Computed values

rutile TiO2 with 2 In for Ti and 1 O vacancy in 24 formula units, lowest arrangement found, stress-free, space group P1 | HSE06 on r2SCAN+rVV10 geometries (remark: not checked against measurements; the rutile cell can't hold a distortion that may lower it) | calculated band-gap energy: 3.66 eV
polar orthorhombic (Pca21) HfO2 with Y on 12.5% of the cation sites and compensating vacancies on 3.12% of the O sites, with the dopants clustered on neighbouring sites, stress-free, Hf28Y4O62 cell, uniform polarization reversal with the polar and spacer layers swapping roles | HSE06 on r2SCAN+rVV10 geometries | calculated band-gap energy (at the transition state): 5.45 eV
AlN in the flat-layer P6_3/mmc-type hexagonal structure (planarity imposed), with B on 4.17% and Y on 4.17% of cation sites, zero stress, one Al₄₄B₂Y₂N₄₈ special quasirandom structure (SQS) | HSE06 on r2SCAN+rVV10 geometries (remark: this method missed its lab check) | calculated band-gap energy (counting any defect levels): 4.04 eV
perovskite SrZrO₃ supercell of 8 formula units with 1 Zr replaced by Al and another 1 by Ta, lowest-energy configuration found, relaxed to zero stress, space group P1̄ | DD-PBE0 on r2SCAN+rVV10 geometries (remark: not checked against measurements) | calculated band-gap energy: 5.21 eV
(111)-oriented rock-salt MgO/BeO superlattice, 1 and 1 cation planes in turn, stress-free, space group R3 | DD-PBE0 on r2SCAN+rVV10 geometries (remark: not checked against measurements; the rock-salt cell is probably only metastable; the structure is a saddle, not a minimum) | calculated band-gap energy: 8.35 eV
polar orthorhombic (Pca21) HfO2 with Mg on 6.25% of the cation sites and Nb on 12.5% of the cation sites, stress-free, one quasi-random Hf26Nb4Mg2O64 cell | DFT (LDA) (remark: not checked against measurements) | calculated band-gap energy (counting any defect levels): 2.85 eV
α-In₂Se₃-type single layer of AlGaSeTe₂ whose five atomic planes run Te, Al, Se, Ga, Te from the bottom up, top-tetrahedral reversed form strained to the lattice of the bottom-tetrahedral polar form | HSE06 on r2SCAN+rVV10 geometries (remark: not checked against measurements; the polar form is unstable) | calculated band-gap energy: 1.40 eV
wurtzite AlN co-doped with Ca (8.33% of cation sites) and Sn (8.33% of cation sites), stress-free, single Al₄₀Ca₄Sn₄N₄₈ special quasirandom structure, lowest-barrier path found without constraints for polarization reversal in 48 formula units | HSE06 on r2SCAN+rVV10 geometries | calculated band-gap energy (at the transition state): 3.38 eV